[PBEsol+D3] Ga3As2N in Cmc21, #36 (remark: doubtful: it includes the strain energy of another functional's geometry): energy relative to the composition-weighted average of GaN and GaAs in their P63mc forms = 88.72 meV per atom